First-principles data

Formula; Method; Ideal work of separation [J/m^2]; Shortest nearest-neighbour distance across the interface [angstrom]; Interface dipole potential [eV]
film of C2/c CaAl4O7(100) on C2/c CaGa4O7(100); r2SCAN+rVV10; 2.53; 1.76; -0.10